amorphous HfO2 with 6.7 OH per nm², reaction O-[C3H9Si]* + GaMe3 → O-GaMe2* + [C3H9Si]Me (GaMe3 = trimethylgallium) at a full inhibitor layer of (dimethylamino)trimethylsilane (bound by SiMe3(NMe2) + H* → SiC3H9* + C2H7N; 2.5 per nm²), less one molecule per cell,, 1.19 nm² cell by HSE06-D3(BJ)//r2SCAN+rVV10 (remark: not checked against measurements; one patch of a glass that a learned potential made) → transition-state energy (relative to the separated reactants) 1.23 eV, activation barrier (from the adsorbed state) 2.40 eV, reaction energy (from the separated reactants to the adsorbed products) -0.30 eV, reaction energy (from the separated reactants to the separated products) 0.26 eV
dried amorphous SiO2, with strained, exposed Si and 1.4 free OH per nm², reaction O-H* + Ru(tmm)(CO)3 → O-Ru(CO)3(tmm·H)* (Ru(tmm)(CO)3 = tricarbonyl(trimethylenemethane)ruthenium) at a full inhibitor layer of (dimethylamino)trimethylsilane (bound by SiMe3(NMe2) → SiC3H9* + C2H6N*; 0.7 per nm²), 1.45 nm² cell by HSE06-D3(BJ)//r2SCAN+rVV10 (remark: not checked against measurements; one patch of a glass that a learned potential made; the slab has a lower form) → transition-state energy (relative to the separated reactants) 0.47 eV, activation barrier (from the adsorbed state) 1.26 eV, shift of the transition-state energy by the inhibitor (inhibited less uninhibited surface, each at its best site) 0.28 eV, reaction energy (from the separated reactants to the adsorbed products) -0.73 eV
bare TiN(100) surface, reaction [C2H5S2]* + Ru(tmm)(CO)3 → [C2H5S2]Ru(tmm)(CO)2* + CO (Ru(tmm)(CO)3 = tricarbonyl(trimethylenemethane)ruthenium) at a full inhibitor layer of 1,2-ethanedithiol (bound by ethanedithiol → C2H5S2* + ½ H2; 3.4 per nm²), less one molecule per cell,, cell footprint 1.78 nm², gas pressure set to 10 Pa by transition-state theory on optB88-vdW//r2SCAN+rVV10 (remark: not checked against measurements; a higher saddle may lie on the way; an unconfirmed saddle; other bonds change too; the reference layer relaxed to a lower form; with estimated vibrations) → log10 of the net rate per site in s⁻¹, ignoring competing reactions (150 °C) -10.0, log10 of the net rate per site in s⁻¹, ignoring competing reactions (250 °C) -8.6, log10 of the net rate per site in s⁻¹, ignoring competing reactions (350 °C) -7.6
clean W(110) surface, reaction MoO2Cl2 → MoO2Cl2* (between the inhibitors) at a full inhibitor layer of ethanol (bound by EtOH → C2H5O* + ½ H2; 6.7 per nm²), less one molecule per cell,, lateral cell area: 1.48 nm² by r2SCAN+rVV10 (remark: not checked against measurements; the adsorbed precursor is ionized, so this holds only at about one per cell; the inhibitors move aside, over an unknown barrier; the reference layer relaxed to a lower form; the top may be a constrained point on the way into the layer) → activation barrier (from the adsorbed state) 0.28 eV
clean Cu(111) surface, reaction Hf(OiPr)4 → C12H27HfO4* + H* (by C-H scission; Hf(OiPr)4 = tetraisopropoxohafnium) at a full inhibitor layer of butanethiol (bound by BuSH → C4H9S* + ½ H2; 6.1 per nm²), less one molecule per cell,, cell footprint 1.48 nm², gas pressure set to 10 Pa by transition-state theory on r2SCAN+rVV10 (remark: not checked against measurements; a surface atom is drawn up, over an unknown barrier; an unconfirmed saddle; assumes that the H is carried off; with estimated vibrations) → log10 of the net rate per site in s⁻¹, ignoring competing reactions (150 °C) -15.7, log10 of the net rate per site in s⁻¹, ignoring competing reactions (250 °C) -13.4, log10 of the net rate per site in s⁻¹, ignoring competing reactions (350 °C) -11.8
clean Ru(0001) surface, reaction C3H8ClSi* → CH2* + C2H6ClSi* at a full inhibitor layer of chlorotrimethylsilane (bound by SiMe3Cl → SiC3H8Cl* + ½ H2; 2.5 per nm²), lateral cell area: 1.57 nm² by r2SCAN+rVV10 (remark: this method missed its lab check on layers' densities and losses; some of the layer's molecules broke further as it was packed; the products may lie far above their lowest places) → reaction energy (to the adsorbed products) -0.30 eV